Computed values

We ran r2SCAN+rVV10 on body-centered tetragonal In(101) on an orthorhombic PbO(100) substrate and found that its shortest interatomic distance across the interface is 3.50 Å and its interface dipole barrier is 0.413 eV.
When I4/mcm Ba3SiO5(112) on P21/c Ba2TiO4(10-1) is calculated with r2SCAN+rVV10 with HSE06 band edges, the valence-band edge of the film above that of the substrate is 0.658 eV and the conduction-band edge of the film above that of the substrate is -0.168 eV.
When the TiNBr/GeS vdW heterojunction is calculated with r2SCAN+rVV10 with HSE06 band edges (remark: unreliable, as it has next to no gap), the conduction-band edge of the top layer above that of the bottom layer is -1.89 eV.
We ran r2SCAN+rVV10 on Cu(001) bonded to tetragonal zirconia-type HfO$_2$(101) (remark: this method failed a lab check: a work of adhesion's change between two substrates) and found that its work of separation is 1.08 J m⁻², its W$_{adh}$ (upper limit 2 × metal surface energy) is 1.08 J m⁻² and its Young's contact angle is 118 °.
When P63/mmc MoS2(0001) on Fm-3m RbBr(110) is calculated with r2SCAN+rVV10 with HSE06 band edges, the valence-band edge of the film above that of the substrate is 0.971 eV and the conduction-band edge of the film above that of the substrate is -2.94 eV.
We ran r2SCAN+rVV10 with HSE06 band edges on hexagonal GaN(10-10) grown on hexagonal BeO(10-10), coincidence cell 3 and found that its valence-band edge of the film above that of the substrate is 2.31 eV and its conduction-band edge of the film above that of the substrate is -4.09 eV.
When cubic NaBr(110) on a rhombohedral InGaZnO$_4$(11-20) substrate is calculated with r2SCAN+rVV10, the work of separation is 0.663 J m⁻², the shortest interatomic distance across the interface is 2.19 Å and the interface dipole barrier is -0.0886 eV.
We ran r2SCAN+rVV10 with HSE06 band edges on Fd-3m Si(111) on Cmc21 Si2N2O(010) and found that its valence-band edge of the film above that of the substrate is 2.36 eV and its conduction-band edge of the film above that of the substrate is -3.18 eV.
When trigonal La$_2$O$_3$(01-11) on a cubic BeSe(110) substrate is calculated with r2SCAN+rVV10, the work of separation is 0.811 J m⁻², the shortest interatomic distance across the interface is 1.48 Å and the interface dipole barrier is -1.40 eV.
When the Sc/a-HfSiO$_4$ interface is calculated with r2SCAN (remark: a learned potential made the glass; this method failed a lab check: effective work function on HfO₂), the effective workfunction Φ$_{eff}$ is 3.59 eV.
When Fm-3m TaC(100) on Fm-3m HfN(100) is calculated with r2SCAN+rVV10, the work of separation is 3.95 J m⁻², the shortest interatomic distance across the interface is 2.20 Å and the ΔΦ (film relative to the substrate) is 1.47 eV.
When hexagonal Ru(10-10) on a cubic BaSnO$_3$(100) substrate is calculated with r2SCAN+rVV10 (remark: this method failed a lab check: work of separation), the work of separation is 2.44 J m⁻².
We ran r2SCAN+rVV10 on P63/mmc Tm(0001) on P-3m1 Li2CeN2(0001) (remark: this method failed a lab check: work of separation) and found that its work of separation is 1.72 J m⁻².
We ran r2SCAN+rVV10 on P4/mmm BaNb4O6(001) on Fm-3m CaO(100) (remark: this method failed a lab check: work of separation) and found that its work of separation is 1.08 J m⁻².
We ran r2SCAN+rVV10 on Sc$_2$Bi (P4/nmm, #129) and found that its K$_0$ is 71 GPa.
When P-3m1 MgCl2(0001) on F-43m CuCl(110) is calculated with r2SCAN+rVV10 with HSE06 band edges, the valence-band edge of the film above that of the substrate is -2.99 eV and the conduction-band edge of the film above that of the substrate is 1.64 eV.
When Ge$_2$Si$_2$O$_7$ (P2$_1$, #4) is calculated with r2SCAN, the ΔH$_f$ is -2.32 eV/atom.
When Ba$_7$SrPb$_4$Ti$_4$O$_{24}$ (Pmm2, #25) is calculated with r2SCAN, the volumetric mass density is 7.03 g/cc, the signed distance to the hull of all other phases (positive above) is 25 meV per atom and the cohesive energy (E$_{coh}$) is 5.50 eV/atom.
We ran r2SCAN on Pt3Os on amorphous SiO2 (remark: a learned potential made the glass) and found that its effective workfunction Φ$_{eff}$ is 5.01 eV, its work function Φ of the detached electrode is 5.26 eV and its unrelaxed interfacial separation energy per unit area is 0.427 J m⁻².
When Ge(001) contacted by Ni$_3$Si is calculated with r2SCAN with HSE06 band edges, the E$_c$ − E$_F$ at the interface is 0.625 eV and the E$_F$ − E$_v$ at the interface is 0.0277 eV.
We ran r2SCAN+rVV10 with HSE06 band edges on cubic BaTe(100) with a fcc Ni(100) overlayer (remark: this method failed a lab check: a barrier's change between two metals on one substrate) and found that its E$_c$ − E$_F$ at the interface is 0.233 eV and its E$_F$ − E$_v$ at the interface is 1.81 eV.
When orthorhombic PtO$_2$(110) with a fcc Al(100) overlayer is calculated with r2SCAN+rVV10 with HSE06 band edges (remark: this method failed a lab check: a barrier's change between two metals on one substrate), the E$_c$ − E$_F$ at the interface is 1.04 eV and the E$_F$ − E$_v$ at the interface is 1.07 eV.
We ran r2SCAN+rVV10 on cubic RbCaF$_3$(110) on a fluorite CaF$_2$(110) substrate and found that its work of separation is 0.784 J m⁻², its shortest interatomic distance across the interface is 2.25 Å and its interface dipole barrier is 1.15 eV.
We ran r2SCAN+rVV10 with HSE06 band edges on Fm-3m BaTe(100) on Cmce P(010) and found that its valence-band edge of the film above that of the substrate is -0.356 eV and its conduction-band edge of the film above that of the substrate is 1.29 eV.